Computed values

Formula & Symmetry & Theory & Strongest infrared line [cm-1] & Strongest infrared line's intensity [km/mol] & Total infrared intensity [km/mol] & Highest polar longitudinal frequency [cm-1] \\
\hline
LaNO$_2$Zr & Pnma & r2SCAN & 186 & 2035 & 9006 & 710 \\
GaZrMoO6 & P42nm & r²SCAN+U and HSE06 & 475 & 2591 & 14022 & 799 \\